First-principles data

We ran WC on the (100) facet of KCuMnS2 [I-4m2] (film 5.8 angstroms in thickness) and found that its vacuum work function is 3.64 eV.
When a thin film exposing the (001) face of chromium phosphide (t ≈ 9 Å, outermost P atoms replaced with Sb) is calculated with PBEsol, the vacuum work function is 4.71 eV.
When the (110) facet of HfTiGe2Si2 [F222] (film 6.5 angstroms in thickness) is calculated with PBEsol, the vacuum work function is 4.63 eV.
When an atomically thin sheet of SnMoS4 [Cm] (layer number N = 1) is calculated with LDA, the vacuum work function is 6.01 eV.